[hybrid DFT (HSE06)] CdHgZn2S4 in I-42m, tetragonal: computed E_gap = 2.04 eV
[hybrid DFT (HSE06)] V6NiPd in Pm-3, cubic: computed E_gap = 0.00 eV
[DFT (r2SCAN)] IrCu11 in P-62m, -1.5% biaxial strain in the (11-20) plane: computed E_gap = 0.00 eV
[evGW0@PBEsol] SiSn in P3m1: computed E_gap = 0.75 eV
[LDA (VWN)] bcc SF6: computed E_gap = 6.59 eV
[HSE03] ordered Si0.5Ge0.5 in P-4m2, tetragonal: computed E_gap = 0.80 eV; vs measured: Si0.5Ge0.5 (alloy, amorphous): optical gap = 1.43 eV (film, hydrogenated a-Si,Ge:H, about 50 at.% Ge, magnetron sputtered, Tauc plot)
[DFT (LDA)] Ba2SiS4 in Ama2, orthorhombic, in the unit cell of Sr2SiS4: computed E_gap = 2.76 eV
[DFT-PBEsol] Mg4Zr4CuPd7 in Cm, monoclinic: computed E_gap = 0.00 eV
[hybrid DFT (HSE06)] CoRhAs2 in P-3m1, trigonal: computed E_gap = 0.00 eV
[DFT-PBEsol] RbCrTeO6 in P312, trigonal, at 5 GPa: computed E_gap = 0.28 eV
[M06-SX] Si3ZrO8 in P-42m, tetragonal: computed E_gap = 6.30 eV
[r2SCAN-L] Ta2WFe in P4/mmm, spins alternating (110) planes: computed E_gap = 0.00 eV